When Tl4InBr3I2 [C2/m] is calculated with HSE (remark: doubtful: it includes the strain energy of another functional's geometry), the mixing energy relative to Tl5Br3I2 and In5Br3I2 in the C2/m structure is 0.471 meV atom⁻¹.